DFT results

When gaseous Mo(iPrCp)2H2 (name: dihydridobis(isopropylcyclopentadienyl)molybdenum) is calculated with binary-encounter-Bethe (BEB) theory on Hartree-Fock orbitals with an ωB97M-V threshold (remark: not checked against measurements; Hartree-Fock's electronic state may differ from DFT's), the total electron impact ionisation cross-section at 50 eV is 41.7 Å², the total electron impact ionisation cross-section at 70 eV is 43.9 Å², the total electron impact ionisation cross-section at 100 eV is 42.6 Å², the total electron impact ionisation cross-section at 200 eV is 33.6 Å², the total electron impact ionisation cross-section at 500 eV is 19.6 Å² and the total electron impact ionisation cross-section at 1000 eV is 11.9 Å².

When gaseous Ru(CO)3(PH3) (name: tricarbonyl(phosphine)ruthenium) is calculated with binary-encounter-Bethe (BEB) theory on Hartree-Fock orbitals with an ωB97M-V threshold (remark: not checked against measurements; Hartree-Fock's electronic state may differ from DFT's), the total electron impact ionisation cross-section at 50 eV is 16.2 Å², the total electron impact ionisation cross-section at 70 eV is 17.5 Å², the total electron impact ionisation cross-section at 100 eV is 17.5 Å², the total electron impact ionisation cross-section at 200 eV is 14.5 Å², the total electron impact ionisation cross-section at 500 eV is 8.82 Å² and the total electron impact ionisation cross-section at 1000 eV is 5.43 Å².